Simulation summary

| Crystal | Space group | System | Functional | Remark | Fault energy per unit area [mJ/m²] |
|---|---|---|---|---|---|
| cubic AlSb | F-43m | twin lamella with a thickness of 3d (d = interplanar spacing) on (111), both faces together | PBEsol on r2SCAN geometries | not checked against measurements | 18.5 |
| hexagonal CdS | P6_3mc | intrinsic I_1 fault on the (0001) plane, under 3% compressive strain along the plane's normal, counting the work against that constant stress | PBEsol on r2SCAN geometries | not checked against measurements | 4.9 |
| RhAl | Pm-3m | antiphase boundary on (110), with a shift of 1/2[1-11], after sliding sideways from the ideal structure, under 2% tensile biaxial strain in the plane | LDA on r2SCAN geometries | the same calculation in r2SCAN missed its lab check | 746 |
| cubic Al3Sc | Pm-3m | coherent twin boundary with (111) as the twin plane, under 2% compressive biaxial strain in the plane | RPBE on r2SCAN geometries | not checked against measurements | 95.3 |
| cubic Ru | Fm-3m | coherent twin boundary with (111) as the twin plane, under 2% tensile biaxial strain in the plane | RPBE on r2SCAN geometries | not checked against measurements | -292 |
| cubic AlN | F-43m | twin lamella with a thickness of 3d (d = interplanar spacing) on (111), both faces together | HSE06 on r2SCAN geometries | not checked against measurements | -184 |
| hexagonal Os | P6_3/mmc | intrinsic I_1 fault on the (0001) plane, under 3% tensile strain along the plane's normal, counting the work against that constant stress | DFT (r2SCAN) | not checked against measurements | 329 |
| ZnS | P63mc | I2 stacking fault on (0001) | r2SCAN with an RPA correction | - | -7.6 |